Au$_{10}$Cu$_{2}$Sr [Fmmm, no. 69] by r²SCAN → resistivity times mean free path along worst axis 18.7 ×10⁻¹⁶ Ω m²